| crystal | symmetry | system | theory | remark | result |
|---|---|---|---|---|---|
| stannite CdCu2GeSe4 | - | biaxial ε∥ = -3.6%, (001) plane | DFT (PBEsol) | doubtful | direction-averaged in-plane stress σip (positive for tension) -2.804 GPa |
| GaAl3As4 | P-43m | biaxial ε∥ = -1.5%, (111) plane | DFT (PBEsol) | - | energy difference ΔE with respect to the unstrained lattice 5.343 meV atom⁻¹; direction-averaged in-plane stress σip (positive for tension) -2.498 GPa |
| WZrS4 | P-6m2 | - | GFN1-xTB (tight binding) | doubtful: it relaxed to a cell whose proportions differ from the given one's by over 8% | bulk modulus B 58 GPa |
| InMgSn2 | Fm-3m | - | DFT (PBE) | doubtful | density of states within about 0.2 eV of the Fermi energy 0.516 states/eV per atom; ⟨vF⟩ 8.577 10⁵ m/s |
| La3Au3As4 | I-43d | - | DFT (PBEsol) | - | E_f -0.94 eV per atom |
| MoNbS3Se | P3m1 | under an applied pressure of 6 GPa | PBE+D3(BJ) | - | average volume per atom 17.0 Å^3/atom |
| Hf3Si2 | P63/mmc | - | PET-OMAD-S (machine-learned potential) | - | average volume per atom 20.8 Å^3/atom |
| GaInS2 | - | atomically thin sheet, in-plane strain: +1%, biaxial | RPBE | - | energy difference ΔE with respect to the unstrained lattice 1.403 meV atom⁻¹; avg. in-plane σ2D (tension > 0) 0.704 N/m |